Simulation summary

We ran r²SCAN on vacancy-mediated migration of Pd in TiC (Fm-3m) (substitutional on the C site, paired with a C vacancy, chemical potentials limited by the elemental phases or spontaneous vacancy formation, competing compounds neglected) (remark: this method missed its lab check; diffusion in real samples may be far faster) and found that its activation energy for diffusion including vacancy formation in the titanium-rich limit is 2.66 eV and its activation energy for diffusion including vacancy formation in the carbon-rich limit is 3.46 eV.

When vacancy-mediated migration of Os in NbN (P-6m2) (substitutional on the Nb site, paired with a Nb vacancy, chemical potentials limited by the elemental phases or spontaneous vacancy formation, competing compounds neglected) is calculated with r²SCAN (remark: this method missed its lab check; diffusion in real samples may be far faster), the activation energy for diffusion including vacancy formation in the niobium-rich limit is 5.82 eV and the activation energy for diffusion including vacancy formation in the nitrogen-rich limit is 3.16 eV.

When vacancy-mediated migration of Y in V2N (P-31m) (substitutional on the V site, paired with a V vacancy, chemical potentials limited by the elemental phases or spontaneous vacancy formation, competing compounds neglected) is calculated with PBEsol on r²SCAN geometries (remark: the same calculation in r2SCAN missed its lab check; diffusion in real samples may be far faster), the activation energy for diffusion including vacancy formation in the vanadium-rich limit is 5.22 eV and the activation energy for diffusion including vacancy formation in the nitrogen-rich limit is 3.54 eV.

When La migration by the vacancy mechanism in W (Im-3m) (on W's site, paired with a vacancy of W) is calculated with PBEsol on r²SCAN geometries (remark: the same calculation in r2SCAN missed its lab check on differences between solutes; may not be converged with the cell's size), the diffusion activation energy at the equilibrium vacancy concentration is 4.72 eV and the E_a for diffusion at constant c_v is 1.31 eV.

We ran r²SCAN on vacancy-mediated migration of Cr in Ti2AlC (P6_3/mmc) (substituting for Al, as a complex with a vacant Al site) (remark: this method missed its lab check; diffusion in real samples may be far faster) and found that its activation energy of diffusion with equilibrium vacancies, referenced to bulk Al is 3.80 eV.

We ran PBEsol on r²SCAN geometries on vacancy-mediated migration of Ga in Ti2CN (I4_1/amd) (ordered-alloy cell, substitutional defect at Ti as a complex with a Ti monovacancy) (remark: the same calculation in r2SCAN missed its lab check; diffusion in real samples may be far faster) and found that its activation energy of diffusion with equilibrium vacancies, referenced to bulk Ti is 10.17 eV.

We ran PBEsol on r²SCAN geometries on Co migration by the vacancy mechanism in OsAl (Pm-3m) (on Os's site, paired with a vacancy of Os, rich limits set by the pure elements or spontaneous vacancies, ignoring other compounds) (remark: the same calculation in r2SCAN missed its lab check; an upper bound; diffusion in real samples may be far faster) and found that its activation energy for diffusion including vacancy formation in the osmium-rich limit is 4.27 eV and its activation energy for diffusion including vacancy formation in the aluminum-rich limit is 3.56 eV.

We ran RPBE on r²SCAN geometries on vacancy-mediated migration of Ag in NbSi2 (P6_222) (substitutional on the Si site, paired with a Si vacancy, chemical potentials limited by the elemental phases or spontaneous vacancy formation, competing compounds neglected) (remark: the same calculation in r2SCAN missed its lab check; diffusion in real samples may be far faster) and found that its activation energy for diffusion including vacancy formation in the niobium-rich limit is 2.17 eV and its activation energy for diffusion including vacancy formation in the silicon-rich limit is 2.96 eV.

We ran PBEsol on r²SCAN geometries on vacancy-mediated migration of Bi in MoC (P-6m2) (substitutional on the Mo site, paired with a Mo vacancy, chemical potentials limited by the elemental phases or spontaneous vacancy formation, competing compounds neglected) (remark: the same calculation in r2SCAN missed its lab check; diffusion in real samples may be far faster) and found that its activation energy for diffusion including vacancy formation in the molybdenum-rich limit is 8.66 eV and its activation energy for diffusion including vacancy formation in the carbon-rich limit is 8.21 eV.

When vacancy-mediated migration of La in Nb4N3 (I4/mmm) (substitutional on the Nb site, paired with a Nb vacancy, chemical potentials limited by the elemental phases or spontaneous vacancy formation, competing compounds neglected) is calculated with RPBE on r²SCAN geometries (remark: the same calculation in r2SCAN missed its lab check; diffusion in real samples may be far faster), the activation energy for diffusion including vacancy formation in the niobium-rich limit is 4.37 eV and the activation energy for diffusion including vacancy formation in the nitrogen-rich limit is 3.00 eV.

When Ir migration by the vacancy mechanism in Ta2AlC (P63/mmc) (on Al's site, paired with a vacancy of Al) is calculated with PBEsol on r²SCAN geometries (remark: the same calculation in r2SCAN missed its lab check; diffusion in real samples may be far faster), the activation energy of diffusion with equilibrium vacancies, referenced to bulk Al is 3.89 eV.

When vacancy-mediated migration of La in Ru2Al3 (I4/mmm) (substitutional on the Al site, paired with an Al vacancy, chemical potentials limited by the elemental phases or spontaneous vacancy formation, competing compounds neglected) is calculated with RPBE on r²SCAN geometries (remark: the same calculation in r2SCAN missed its lab check; diffusion in real samples may be far faster), the activation energy for diffusion including vacancy formation in the ruthenium-rich limit is 2.70 eV and the activation energy for diffusion including vacancy formation in the aluminum-rich limit is 3.82 eV.